First-principles data

[HSE] 4H-silicon carbide, point defect Be_Si, 4H polytype, charge 0, spin 1, on the hexagonal site of Si, about Cs symmetry, nucleus: Be with 3 C at 1.77 to 2.06 Å, part of the defect, 2.06 Å from the atom with the most spin: smallest in absolute value of the three ⁹Be principal hyperfine couplings = 3.98 MHz, ⁹Be hyperfine tensor principal value intermediate in absolute size = 4.06 MHz, largest in absolute value of the three ⁹Be principal hyperfine couplings = 6.63 MHz
[HSE06 ΔSCF on r2SCAN+rVV10 geometries] OH-covered β-Ga2O3(010) (terminal hydroxyl density 5.8 nm⁻², bridging hydroxyl density 5.8 nm⁻²), surface Ga atom (bonded to 3 O, and to 2 F of the adsorbate; 1.5 Å below the adsorbate-free surface's top heavy atom) beside reacted MoF6 (split into F5MoO (with O from the slab, on Ga) and F (on Ga)), 0.73 nm⁻² coverage (remark: its lab check passed, but had no case like this; its calibration, in a metal, may not carry over; other products may be lower): Ga 2p3/2 BE (vs. E_vac of the adsorbate-free surface, one-point calibration to experiment) = 1123.09 eV